First-principles data

compound & space group & functional & formation energy [eV/atom] \\
\hline
Mg$_{3}$Au$_{4}$In$_{7}$ & C2/m & r2SCAN meta-GGA & -0.2 \\